Calculated properties

formula & case & functional & electron affinity (EA) [eV] \\
\hline
CaAl2Si2-type BaMg2As2 & (11-20) facet, 11.2 Å slab & DFT-LDA & 2.87 \\